First-principles data

When Ni₃Sr in Pmmn, orthorhombic is calculated with r2SCAN, the resistivity times mean free path along worst axis is 117 ×10⁻¹⁶ Ω m² and the spin polarisation of current is 53 %.
When MnPd₄ in I4/m, tetragonal is calculated with r2SCAN, the states at the Fermi level is 0.97 per eV per atom.
When PuBr₃·6H₂O in P2/c, monoclinic is calculated with r²SCAN+rVV10, the distance to the next valence band of its spin is 0.00 eV and the distance to the valence top of the other spin is 2.29 eV.
We ran r2SCAN on CaHfIr₂Sc in I-4m2, tetragonal and found that its states at the Fermi level per eV per atom of its element (Ca 3d) is 0.21, its states at the Fermi level per eV per atom of its element (Sc 3d) is 0.40, its states at the Fermi level per eV per atom of its element (Hf 5d) is 0.57 and its states at the Fermi level per eV per atom of its element (Ir 5d) is 0.20.